{"compound": "AuAl7W12O48", "space_group": "P1", "method": "DFT-r2SCAN", "density [g/cm³]": 5.34, "energy above competing phases [meV/atom]": 42, "cohesive energy [eV/atom]": 6.28}
{"compound": "GeIrSn2", "space_group": "No. 64", "method": "DFT-r2SCAN", "density [g/cm³]": 10.31, "energy above competing phases [meV/atom]": 99, "cohesive energy [eV/atom]": 4.51, "states at Fermi level [per eV per atom]": 0.26}
{"compound": "InLa3Se6", "space_group": "No. 18", "method": "DFT-r2SCAN", "density [g/cm³]": 6.06, "energy above competing phases [meV/atom]": -6, "cohesive energy [eV/atom]": 4.88}
{"compound": "Mg3HgSe4", "space_group": "Pmn21", "method": "r²SCAN+rVV10", "density [g/cm³]": 4.58, "energy above competing phases [meV/atom]": 26, "cohesive energy [eV/atom]": 3.26}
{"compound": "CuNi3", "space_group": "No. 166", "method": "DFT-r2SCAN", "density [g/cm³]": 9.29, "energy above competing phases [meV/atom]": 14, "cohesive energy [eV/atom]": 4.43, "states at Fermi level [per eV per atom]": 0.95}
{"compound": "CrO6Ti2", "space_group": "No. 141", "method": "DFT-r2SCAN", "density [g/cm³]": 4.05, "energy above competing phases [meV/atom]": 60, "cohesive energy [eV/atom]": 6.21, "states at Fermi level [per eV per atom]": 0.05}
{"compound": "AlIn4Rh5", "space_group": "No. 65", "method": "r²SCAN+rVV10", "density [g/cm³]": 10.60, "energy above competing phases [meV/atom]": 34, "cohesive energy [eV/atom]": 4.97, "states at Fermi level [per eV per atom]": 0.54}
{"compound": "KSe2Y", "space_group": "No. 166", "method": "r²SCAN+rVV10", "density [g/cm³]": 4.16, "energy above competing phases [meV/atom]": -205, "cohesive energy [eV/atom]": 4.73}
{"compound": "Hf2N6W3", "space_group": "No. 193", "method": "DFT-r2SCAN", "density [g/cm³]": 13.52, "energy above competing phases [meV/atom]": 171, "cohesive energy [eV/atom]": 6.96, "states at Fermi level [per eV per atom]": 0.47}
{"compound": "NbO5P", "space_group": "No. 85", "method": "r²SCAN+rVV10", "density [g/cm³]": 4.12, "energy above competing phases [meV/atom]": -52, "cohesive energy [eV/atom]": 6.22}
{"compound": "MnTi2O4", "space_group": "Fd-3m", "method": "DFT-r2SCAN", "density [g/cm³]": 4.56, "energy above competing phases [meV/atom]": 39, "cohesive energy [eV/atom]": 6.24, "states at Fermi level [per eV per atom]": 0.44, "expt.": "density = 4.37 g/cm³ (spinel, pycnometry)"}
{"compound": "Br32Ca16CrCs15I16", "space_group": "No. 8", "method": "r²SCAN0", "density [g/cm³]": 3.83, "energy above competing phases [meV/atom]": 23}